Relaxed structures from a DFT study of Be on Al's site in Ga7AlAs8 (F-43m)

They can include metastable forms and reference structures, such as a clean host or a free molecule. Learned potentials proposed many of the starting structures, and made any amorphous part.

A periodic cell (Al3As32BeGa28, charge -1), relaxed in r2SCAN with forces of up to 0.19 eV/Å left:
64
Lattice="0 11.3396 0 -11.3396 0 0 0 0 11.3396" pbc="T T T"
Al -0.002 5.666 0.002
Ga -2.836 8.499 0
Al -5.67 11.333 0.003
As -7.077 1.432 1.421
As -1.417 1.418 1.417
As -9.904 4.26 1.421
As -4.247 4.252 1.421
As -7.085 7.089 1.421
As -1.431 7.075 1.43
As -9.919 9.919 1.417
As -4.26 9.905 1.43
Ga -8.498 0.006 2.834
Ga -11.329 2.839 2.833
Ga -0.001 8.498 2.836
Ga -2.837 11.335 2.836
Ga -5.687 2.873 2.869
Ga -8.461 5.647 2.869
Ga -2.881 5.697 2.882
Ga -5.638 8.454 2.88
As -1.421 4.252 4.247
As -7.083 9.913 4.246
As -9.916 1.42 4.261
As -4.254 1.421 4.254
As -6.982 4.353 4.331
As -9.914 7.083 4.253
As -1.431 9.905 4.259
As -4.37 6.967 4.369
Ga -8.458 2.878 5.625
Ga -2.88 8.454 5.637
Ga -2.87 2.873 5.687
Be -5.688 5.647 5.688
Ga 0.001 5.668 5.67
Ga -8.461 8.465 5.687
Ga -5.67 11.336 5.67
Al -0.003 11.332 5.669
As -4.332 4.353 6.981
As -6.981 7.001 6.981
As -7.08 1.436 7.079
As -1.422 1.431 7.075
As -9.901 4.256 7.079
As -1.422 7.09 7.085
As -9.905 9.914 7.075
As -4.245 9.912 7.084
Ga -8.492 0.003 8.491
Ga -2.834 0.008 8.497
Ga -11.332 2.843 8.492
Ga -5.626 2.878 8.457
Ga -2.871 5.648 8.461
Ga -8.458 5.71 8.457
Ga -11.328 8.503 8.498
Ga -5.688 8.466 8.46
As -9.919 1.416 9.916
As -4.262 1.421 9.915
As -7.08 4.256 9.9
As -1.422 4.261 9.903
As -9.915 7.074 9.915
As -4.253 7.084 9.913
As -7.076 9.914 9.904
As -1.418 9.919 9.916
Ga -11.338 -0.001 11.336
Ga -8.494 2.842 11.33
Ga -2.833 2.839 11.328
Ga -5.67 5.668 11.337
Ga -8.498 8.503 11.328

A periodic cell (Al7As64BeGa56, charge -1), relaxed in r2SCAN:
128
Lattice="-11.3396 0 11.3396 0 11.3396 11.3396 -11.3396 11.3396 0" pbc="T T T"
As -1.417 1.419 1.416
As -4.252 4.253 1.412
As -7.085 7.087 1.41
As -9.92 9.923 1.417
Ga -5.667 2.834 2.833
Ga -8.505 5.672 2.833
As -4.254 1.411 4.254
As -7.086 4.254 4.252
As -1.412 4.253 4.252
As -9.929 7.085 4.254
As -4.253 7.087 4.253
As -12.767 9.912 4.26
As -7.086 9.928 4.252
As -9.912 12.768 4.262
Ga -8.504 2.833 5.671
Ga -2.834 2.834 5.667
Al -5.669 5.67 5.669
Ga -8.505 8.505 5.666
Al -11.339 11.339 5.662
As -7.085 1.411 7.086
As -9.926 4.253 7.086
As -4.252 4.253 7.086
As -12.767 7.088 7.086
As -7.085 7.086 7.085
As -1.41 7.086 7.085
As -15.59 9.909 7.088
As -9.922 9.923 7.084
As -4.252 9.928 7.086
As -12.753 12.756 7.083
As -7.086 12.768 7.085
As -9.908 15.592 7.087
Ga -5.67 2.833 8.505
Ga -8.504 5.668 8.505
Ga -2.833 5.672 8.505
Ga -11.342 8.499 8.498
Ga -5.667 8.505 8.505
Ga -14.178 11.336 8.498
Ga -8.498 11.342 8.498
Ga -11.335 14.18 8.498
As -9.921 1.42 9.92
As -12.768 4.263 9.91
As -7.085 4.252 9.927
As -15.593 7.087 9.907
As -9.923 7.085 9.923
As -4.254 7.085 9.929
As -18.417 9.912 9.91
As -12.758 9.919 9.921
As -7.084 9.924 9.922
As -1.418 9.923 9.92
As -15.594 12.755 9.924
As -9.921 12.757 9.921
As -4.262 12.768 9.911
As -12.754 15.595 9.922
As -7.087 15.593 9.908
As -9.912 18.418 9.911
Ga -11.338 0.001 11.338
Al -11.339 5.664 11.338
Ga -14.181 8.497 11.335
Ga -8.497 8.499 11.343
Al -17.016 11.34 11.339
Ga -11.338 11.338 11.339
Al -5.662 11.339 11.338
Ga -19.845 14.174 11.35
Ga -14.177 14.179 11.342
Ga -8.498 14.18 11.335
Al -11.339 17.016 11.339
Ga -14.172 19.846 11.348
Ga -17.008 17.007 11.355
As -9.911 4.262 12.767
As -12.754 7.085 12.754
As -7.086 7.087 12.768
As -15.593 9.925 12.754
As -9.921 9.919 12.759
As -4.259 9.912 12.767
As -18.416 12.769 12.767
As -12.758 12.755 12.758
As -7.083 12.756 12.753
As -15.589 15.59 12.77
As -9.922 15.595 12.755
As -12.767 18.418 12.767
Ga -14.173 5.669 14.173
Ga -17.01 8.506 14.172
Ga -11.335 8.497 14.181
Ga -14.181 11.342 14.181
Ga -8.498 11.336 14.179
Ga -19.845 11.352 14.172
Ga -22.668 14.174 14.172
Ga -17.037 14.217 14.216
Ga -11.342 14.179 14.178
Ga -19.802 16.982 14.214
Ga -14.216 17.039 14.216
Ga -16.98 19.804 14.214
Ga -11.348 19.846 14.172
Ga -14.172 22.671 14.172
As -9.908 7.087 15.593
As -12.754 9.924 15.594
As -7.087 9.909 15.591
As -15.592 12.771 15.592
As -9.924 12.755 15.594
As -12.769 15.591 15.589
As -18.336 15.685 15.684
As -15.684 18.337 15.684
Ga -14.172 8.506 17.01
Al -11.339 11.34 17.015
Ga -17.007 11.353 17.008
Ga -19.802 14.215 16.981
Ga -14.216 14.217 17.037
Ga -22.663 17.009 17.008
Be -17.008 17.009 17.008
Ga -11.354 17.007 17.009
Ga -19.802 19.803 17.038
Ga -14.214 19.804 16.981
Ga -17.009 22.663 17.009
As -15.683 15.685 18.336
As -18.332 18.333 18.332
As -9.911 9.912 18.417
As -12.767 12.769 18.415
Ga -14.172 11.352 19.845
Ga -16.982 14.215 19.801
Ga -11.35 14.174 19.845
Ga -19.802 17.039 19.802
Ga -14.214 16.983 19.801
Ga -22.668 19.847 19.845
Ga -17.038 19.803 19.802
Ga -19.846 22.669 19.845
Ga -14.172 14.174 22.668
Ga -17.008 17.009 22.663
Ga -19.845 19.847 22.668

A periodic cell (Al3As32BeGa28, charge -1), relaxed in HSE06 with forces of up to 0.13 eV/Å left:
64
Lattice="0 11.3396 0 -11.3396 0 0 0 0 11.3396" pbc="T T T"
Al -0.002 5.666 0.002
Ga -2.836 8.499 0
Al -5.67 11.333 0.003
As -7.077 1.432 1.421
As -1.417 1.418 1.417
As -9.904 4.26 1.421
As -4.247 4.252 1.421
As -7.085 7.089 1.421
As -1.431 7.075 1.43
As -9.919 9.919 1.417
As -4.26 9.905 1.43
Ga -8.498 0.006 2.834
Ga -11.329 2.839 2.833
Ga -0.001 8.498 2.836
Ga -2.837 11.335 2.836
Ga -5.687 2.873 2.869
Ga -8.461 5.647 2.869
Ga -2.881 5.697 2.882
Ga -5.638 8.454 2.88
As -1.421 4.252 4.247
As -7.083 9.913 4.246
As -9.916 1.42 4.261
As -4.254 1.421 4.254
As -6.982 4.353 4.331
As -9.914 7.083 4.253
As -1.431 9.905 4.259
As -4.37 6.967 4.369
Ga -8.458 2.878 5.625
Ga -2.88 8.454 5.637
Ga -2.87 2.873 5.687
Be -5.688 5.647 5.688
Ga 0.001 5.668 5.67
Ga -8.461 8.465 5.687
Ga -5.67 11.336 5.67
Al -0.003 11.332 5.669
As -4.332 4.353 6.981
As -6.981 7.001 6.981
As -7.08 1.436 7.079
As -1.422 1.431 7.075
As -9.901 4.256 7.079
As -1.422 7.09 7.085
As -9.905 9.914 7.075
As -4.245 9.912 7.084
Ga -8.492 0.003 8.491
Ga -2.834 0.008 8.497
Ga -11.332 2.843 8.492
Ga -5.626 2.878 8.457
Ga -2.871 5.648 8.461
Ga -8.458 5.71 8.457
Ga -11.328 8.503 8.498
Ga -5.688 8.466 8.46
As -9.919 1.416 9.916
As -4.262 1.421 9.915
As -7.08 4.256 9.9
As -1.422 4.261 9.903
As -9.915 7.074 9.915
As -4.253 7.084 9.913
As -7.076 9.914 9.904
As -1.418 9.919 9.916
Ga -11.338 -0.001 11.336
Ga -8.494 2.842 11.33
Ga -2.833 2.839 11.328
Ga -5.67 5.668 11.337
Ga -8.498 8.503 11.328

A periodic cell (Al3As32BeGa28, net moment 1 μB), relaxed in HSE06:
64
Lattice="0 11.3396 0 -11.3396 0 0 0 0 11.3396" pbc="T T T"
Ga -11.331 0.007 -0.001
Ga -5.662 5.672 0.001
Al 0 5.668 0.003
Ga -2.834 8.503 0.001
Al -5.669 11.334 0.002
As -7.079 1.426 1.421
As -1.42 1.416 1.413
As -4.251 4.247 1.418
As -9.909 4.256 1.421
As -7.087 7.083 1.418
As -1.432 7.073 1.425
As -9.922 9.917 1.411
As -4.263 9.904 1.426
Ga -8.496 0.009 2.836
Ga -11.326 2.84 2.836
Ga -11.338 8.504 2.835
Ga -2.831 11.336 2.836
Ga -5.684 2.878 2.872
Ga -8.459 5.652 2.872
Ga -2.873 5.698 2.88
Ga -5.637 8.463 2.881
As -4.253 1.421 4.244
As -1.425 4.247 4.244
As -9.916 7.082 4.246
As -7.088 9.912 4.245
As -9.918 1.417 4.259
As -6.989 4.348 4.337
As -1.43 9.904 4.257
As -4.365 6.97 4.356
Ga -8.458 2.877 5.636
Ga -2.874 8.463 5.642
Ga -5.663 0.004 5.666
Ga -2.866 2.875 5.689
Ga -11.333 5.671 5.667
Be -5.677 5.66 5.689
Ga -8.46 8.47 5.689
Al 0 11.334 5.672
As -4.34 4.343 6.984
As -6.994 6.996 6.985
As -7.081 1.426 7.077
As -1.425 1.426 7.076
As -9.909 4.253 7.077
As -1.425 7.081 7.078
As -9.908 9.909 7.076
As -4.255 9.912 7.079
Ga -8.491 0.007 8.495
Ga -2.83 0.007 8.5
Ga -11.33 2.845 8.495
Ga -5.629 2.877 8.464
Ga -2.866 5.65 8.463
Ga -8.459 5.706 8.464
Ga -11.329 8.505 8.499
Ga -5.685 8.47 8.463
As -9.92 1.417 9.915
As -4.263 1.416 9.911
As -7.082 4.253 9.904
As -1.424 4.256 9.903
As -9.919 7.074 9.911
As -4.255 7.079 9.908
As -7.081 9.911 9.902
As -1.418 9.917 9.918
Ga -8.49 2.846 11.336
Ga -2.83 2.841 11.33
Ga -8.495 8.505 11.332

A periodic cell (Al3As32BeGa28, charge -1), relaxed in DD-RSH-CAM with forces of up to 0.13 eV/Å left:
64
Lattice="0 11.3396 0 -11.3396 0 0 0 0 11.3396" pbc="T T T"
Al -0.002 5.666 0.001
Ga -2.836 8.5 0.001
Al -5.669 11.334 0.002
As -7.072 1.425 1.417
As -1.417 1.418 1.417
As -9.91 4.265 1.417
As -4.247 4.253 1.42
As -7.084 7.089 1.42
As -1.426 7.068 1.425
As -9.918 9.92 1.417
As -4.267 9.91 1.425
Ga -8.498 0.006 2.835
Ga -11.329 2.838 2.834
Ga -0.002 8.499 2.836
Ga -2.837 11.334 2.836
Ga -5.688 2.873 2.869
Ga -8.461 5.647 2.869
Ga -2.882 5.696 2.883
Ga -5.638 8.453 2.881
As -1.421 4.253 4.247
As -7.083 9.914 4.246
As -9.919 1.417 4.265
As -4.253 1.422 4.252
As -6.977 4.357 4.337
As -9.912 7.084 4.252
As -1.426 9.91 4.266
As -4.373 6.963 4.372
Ga -8.459 2.877 5.625
Ga -2.881 8.453 5.637
Ga -2.87 2.874 5.688
Be -5.688 5.647 5.687
Ga -11.338 5.668 5.67
Ga -8.461 8.465 5.688
Ga -5.669 11.336 5.67
Al -0.003 11.333 5.668
As -4.339 4.358 6.977
As -6.977 6.995 6.976
As -7.079 1.436 7.078
As -1.417 1.425 7.07
As -9.901 4.256 7.078
As -1.421 7.09 7.085
As -9.911 9.918 7.07
As -4.246 9.913 7.083
Ga -8.492 0.002 8.491
Ga -2.835 0.007 8.498
Ga -11.333 2.843 8.491
Ga -5.627 2.878 8.458
Ga -2.87 5.648 8.461
Ga -8.459 5.709 8.457
Ga -11.329 8.502 8.498
Ga -5.689 8.466 8.46
As -9.918 1.417 9.915
As -4.266 1.418 9.919
As -7.079 4.256 9.9
As -1.418 4.265 9.909
As -9.918 7.071 9.918
As -4.252 7.085 9.912
As -7.071 9.918 9.91
As -1.417 9.92 9.916
Ga -11.337 -0.001 11.336
Ga -8.494 2.842 11.331
Ga -2.834 2.838 11.329
Ga -5.67 5.668 11.337
Ga -8.499 8.502 11.329

A periodic cell (Al3As32BeGa28, net moment 1 μB), relaxed in DD-RSH-CAM:
64
Lattice="0 11.3396 0 -11.3396 0 0 0 0 11.3396" pbc="T T T"
Ga -11.331 0.006 -0.001
Ga -5.663 5.671 0.001
Al -0.001 5.667 0.004
Ga -2.834 8.502 0
Al -5.67 11.334 0.004
As -7.076 1.426 1.419
As -1.42 1.416 1.413
As -4.251 4.247 1.418
As -9.91 4.259 1.419
As -7.087 7.084 1.418
As -1.43 7.071 1.423
As -9.922 9.917 1.411
As -4.265 9.906 1.423
Ga -8.496 0.009 2.835
Ga -11.326 2.84 2.836
Ga -11.338 8.504 2.835
Ga -2.831 11.337 2.836
Ga -5.684 2.878 2.873
Ga -8.458 5.653 2.873
Ga -2.874 5.699 2.881
Ga -5.637 8.462 2.882
As -4.253 1.42 4.244
As -1.425 4.247 4.244
As -9.917 7.082 4.246
As -7.088 9.912 4.244
As -9.921 1.415 4.263
As -6.984 4.353 4.34
As -1.428 9.907 4.259
As -4.372 6.964 4.362
Ga -8.457 2.878 5.635
Ga -2.876 8.461 5.64
Ga -5.664 0.004 5.667
Ga -2.867 2.875 5.689
Ga -11.333 5.671 5.667
Be -5.679 5.658 5.691
Ga -8.46 8.469 5.688
Al -0.002 11.333 5.673
As -4.343 4.348 6.979
As -6.989 6.993 6.98
As -7.082 1.428 7.077
As -1.423 1.425 7.073
As -9.908 4.253 7.077
As -1.426 7.082 7.078
As -9.91 9.913 7.073
As -4.254 9.911 7.079
Ga -8.491 0.008 8.495
Ga -2.83 0.007 8.5
Ga -11.329 2.845 8.495
Ga -5.628 2.878 8.463
Ga -2.867 5.65 8.462
Ga -8.458 5.707 8.463
Ga -11.329 8.505 8.499
Ga -5.685 8.469 8.463
As -9.92 1.417 9.915
As -4.267 1.413 9.914
As -7.082 4.253 9.903
As -1.421 4.26 9.905
As -9.922 7.07 9.914
As -4.256 7.079 9.907
As -7.078 9.914 9.904
As -1.418 9.917 9.918
Ga -8.49 2.845 11.335
Ga -2.83 2.841 11.33
Ga -8.495 8.506 11.332
